Calculated properties

At the r2SCAN+rVV10 level, the reaction O-H* + ZrBr4 → O-ZrBr3* + HBr (first ligand exchange) on hydroxylated α-Al$_2$O$_3$(0001) slab carrying 15.3 bridging OH groups per square nanometre (simulation box cross-sectional area: 1.37 nm2) shows a length of the new Zr-O bond in the product of 1.94 Å.